Calculated properties

Pt2AuGa2 [P4/mbm], (100) surface, 14.8 Å film by DFT (r2SCAN) => E_vac − E_F 4.94 eV
MgIn3Sn2, (010) film, about 14 Å thick (on the ordered crystal's own axes), with Ga for the outermost Sn by DFT (PBEsol) => E_vac − E_F 4.14 eV
orthorhombic IrAgGe2(1 0 0) surface [Pmn21], 3.7 Å slab by optB88-vdW => E_vac − E_F 4.96 eV
orthorhombic HfTa3Si2(1 1 0) surface [Fmm2], 4.4 Å slab by DFT (r2SCAN) => E_vac − E_F 3.98 eV